With collision-limit rate theory on ωB97M-V//ωB97X-D3(BJ), we obtain for the gas-phase protolysis Ni(acac)2 + CH3CH(CH3)OH → Ni(CH3CH(CH3)O)(acac) + Hacac (Hacac: acetylacetone (enol), acac: acetylacetonate) (remark: this method missed its lab check on rates; no saddle was found, and the real rate may be far lower; a ground state's spin is unsure) a base-10 logarithm of an upper bound on the probability of reaction per collision (100 °C, high-pressure limit) of -14.0, a base-10 logarithm of an upper bound on the probability of reaction per collision (200 °C, high-pressure limit) of -11.0, a base-10 logarithm of an upper bound on the probability of reaction per collision (300 °C, high-pressure limit) of -9.0 and a base-10 logarithm of an upper bound on the probability of reaction per collision (400 °C, high-pressure limit) of -7.6.